First-principles data

compound; symmetry; theory; ħω_p (intraband, unscreened) [eV]; smallest principal value of unscreened ħω_p [eV]; lowest-energy plasmon [eV]; plasmonic quality factor −ε_1/ε_2 at 633 nm; solar absorptance at zero transmittance [%]; T_lum (film thickness 10 nm) [%]
Sr3Au2Ga3; Cmcm; DFT-r2SCAN; 3.04; 2.05; 11.53; 0.61; 37; 40